Simulation summary

crystal	space group	system	theory	result
Mg2YAg	F-43m	neutral C interstitial, 32-atom cell	PBEsol	density of states within about 0.4 eV of the Fermi level 0.522 states/eV per atom
Al7Ga7O12F2	R-3, no. 148	dopants far apart	r2SCAN	density of states within about 0.4 eV of the Fermi level 0.093 states/eV per atom
Ga2AuPt	P-3m1, no. 164	silicon substitutional on gallium (Si_Ga), 5.56% Si-doped	r2SCAN	density of states within about 0.4 eV of the Fermi level 0.344 states/eV per atom
VTiSrO5	C2/c, no. 15	lanthanum substitutional on strontium (La_Sr), 1 in every 4 substituted	PBEsol	density of states within about 0.4 eV of the Fermi level 0.405 states/eV per atom; spin polarisation near the Fermi level 64.59 %; net spin moment of the cell 4.98 μB; largest spin moment on one atom 0.734 μB